Computed values

compound & space group & system & theory & remark & result \\
\hline
PtPd4InGe & P4/mmm & neutral In-on-Pd antisite, 28-atom cell, from the pure elements & HSE06 & doubtful: it includes the strain energy of another functional's geometry & E$_{form}$ 0.21 eV \\
monoclinic Sc$_{3}$IrGa$_{3}$ & C2/m & point defect V$_{\mathrm{Sc}}^{×}$ (9-fold site), supercell of 42 atoms & r2SCAN+D3(BJ)-ATM+SOC & - & DOS near E$_{F}$ (about ±0.4 eV) 0.615 states/eV per atom \\
Sr5Ga9 & C2/m & - & r2SCAN-L & - & DOS near E$_{F}$ (about ±0.4 eV) 0.360 states/eV per atom \\
(110)-oriented tetragonal Ti$_{2}$NbRh$_{3}$ surface & P4/mmm & thickness t = 4.1 Å & HSEsol+SOC & doubtful: it includes the strain energy of another functional's geometry & surface energy per unit area 2.33 J m⁻² \\